Simulation summary

According to r2SCAN, matlockite-type CaClF has an avg. on-site spring constant k of Ca of 100 N/m, an avg. on-site spring constant k of Cl of 61 N/m and an avg. on-site spring constant k of F of 93 N/m.

According to r2SCAN, Ba2 Mo1 O5 [Pna21] (calculated at 300 K) has an a-axis lattice thermal conductivity of a single 100 nm grain of 1.0 W/m-K, an intragrain lattice thermal conductivity along b for a grain size of 100 nm of 1.0 W/m-K and an intragrain lattice thermal conductivity along c for a grain size of 100 nm of 1.5 W/m-K.